Simulation summary

crystal; symmetry; system; functional; net moment [μB per atom]
UPt; R3̄m; (112̄0) surface, 7.1 Å thin film; PBEsol; 0.87
Hf8Ru2CoRh; I4/mmm; -; PBEsol; 0.03